First-principles data

compound & symmetry & case & functional & remark & result \\
\hline
monoclinic MgAl6O10 & Cm & - & r2SCAN, harmonic & - & lowest Γ-point optical phonon frequency (r2SCAN, negative if imaginary) 70 cm^-1; highest optical phonon frequency at the Gamma point calculated with r2SCAN without LO/TO splitting 923 cm^-1; lowest phonon frequency at cell-doubling wave vectors from r2SCAN (negative values denote imaginary modes) 35 cm^-1; r²SCAN minimum phonon frequency (negative if imaginary, otherwise set to 0) 0 cm^-1; highest r2SCAN phonon frequency 925 cm^-1; r2SCAN phonon frequency averaged over all modes 488 cm^-1 \\
La4Te7 & P-42m & - & r2SCAN+rVV10 & - & compression modulus 55 GPa \\
tetragonal LaRhPdGe2 & P4/nmm & - & PBEsol & - & ω_log 9.2 meV; intrinsic London penetration depth 59 nm; ξ_clean 110 nm; Fermi-surface variation of the superconducting energy gap Δ 26 %; product λ⟨ω²⟩ of EPC constant and mean square phonon frequency 124 meV² \\
wurtzite ZnTe & P63mc & temperature: 600, bands: hse06, carriers: holes, doping: 19 & perturbation theory (r2SCAN) & - & ion-clamped dielectric constant passed to AMSET 7.6 \\
ferroelectric orthorhombic HfO2 & - & - & DD-RSH-CAM with spin-orbit coupling & - & theoretical lowest direct band-to-band transition energy minus band gap in DD-RSH-CAM 0.30 eV \\
Y4IrCd & F-43m & - & r2SCAN, from the Fermi surface & - & directionally averaged Drude plasma energy 1.66 eV \\
orthorhombic FeTi2O5 & Cmcm & temperature: 300, mass of: Fe, mass: 88.9 & Boltzmann equation in the hybrid HSE06, with Fe's mass set to 88.9 & without scattering by spins & BTE-calculated LTC along the b axis at 300 K using the HSE06 hybrid functional with one element assigned a different mass 5.93 W m⁻¹ K⁻¹; c-axis κL at 300 K (HSE06, phonon BTE, one element's mass modified) 6.29 W m⁻¹ K⁻¹ \\
orthorhombic Cs2PbO3 & Cmcm & - & r2SCAN & - & average volume per atom 23 Å³/atom \\
La2GeTe4 & C2/m & (100) surface & r2SCAN+rVV10 & may be polar & surface energy 0.5 J m⁻² \\
VMnB3 & Cmcm & - & r2SCAN & - & compression modulus 264 GPa \\
monoclinic CaGe3Se4 & Pm & - & HSE06 & - & theoretical bandgap 0.9 eV \\
rhombohedral ZnAlSbTe & R3m & - & TASK & - & theoretical smallest vertical gap minus fundamental gap at the TASK level 0.00 eV \\